Computed values

According to RPBE//r2SCAN+rVV10, the reaction O-AlMe2* + H2 → O-AlHMe* + CH4 (co-reactant's ligand exchange; following O-H* + AlMe3 → O-AlMe2* + CH4; the grafted Al is bonded to one O and one OH of the surface) on (101)-oriented alpha-cristobalite SiO$_2$ with a silanol number of 4.9 OH/nm2 (all single silanols) (periodic cell with a 1.63 nm² cross section) (remark: not checked against measurements) has an initial-state adsorption energy ΔE$_{ads}$ (negative if energetically favourable) of 0.03 eV, an E$_{rxn}$ (non-interacting reactants to non-interacting products) of -0.43 eV, a final-state energy with the by-product desorbed, referenced to the isolated reactants (best site found) of -0.57 eV and a ΔE (separated reactants → adsorbed products, before desorption) of 0.19 eV. At the rev-vdW-DF2//r2SCAN+rVV10 level, the etch step (*Si)2(*SiH)SiBr + Br2(g) → (*Si)(*SiH)SiBr2 + *SiBr (Br2 breaking the Si-Si back bond) on Si(100)(2×1) with two H atoms per dimer (one on each Si) (periodic slab with a lateral area of 1.18 nm²) (remark: not checked against measurements) shows a binding energy of the reactant to the surface (negative if bound) of -0.42 eV and an energy change on forming the product from the separated reactants of -0.88 eV. According to rev-vdW-DF2//r2SCAN+rVV10, the reaction Ge-H* + Si2Cl6 → Ge-Si(SiCl3)Cl2* + HCl (ligand exchange on a hydrogen-ended surface; SiCl3 = trichlorosilyl) on Ge(100)-(2×1), with one H on each dimer atom (1.28 nm² cell) (remark: not checked against measurements) has a binding energy before reaction (negative if bound) of -0.43 eV, a reaction energy with both reactants and products at infinite separation of 0.14 eV, a best-site reaction energy including product desorption, from separated reactants to separated products (best of the sites found) of 0.06 eV, a reaction energy ΔE, separated reactants → adsorbed products (before desorption) of 0.09 eV and a product desorption energy of 0.05 eV. At the rev-vdW-DF2//r2SCAN+rVV10 level, the reaction N-SiH2(NH2)* + NH3 → N-SiH(NH2)2* + H2 (co-reactant's ligand exchange; following N-H* + SiH2(NEt2)2 → N-SiH2(NEt2)* + HNEt2 and then N-SiH2(NEt2)* + NH3 → N-SiH2(NH2)* + HNEt2; the grafted Si is bonded to one NH of the surface) on β-Si$_3$N$_4$(0001) surface with 6.0 NH$_2$/nm² and 6.0 NH/nm² (periodic cell with a 1.50 nm² cross section) (remark: not checked against measurements) shows an initial-state adsorption energy ΔE$_{ads}$ (negative if energetically favourable) of -0.38 eV, an E$_{rxn}$ (non-interacting reactants to non-interacting products) of -0.49 eV, a final-state energy with the by-product desorbed, referenced to the isolated reactants (best site found) of -0.55 eV, a ΔE (separated reactants → adsorbed products, before desorption) of -0.56 eV and a gaseous product desorption energy of 0.06 eV.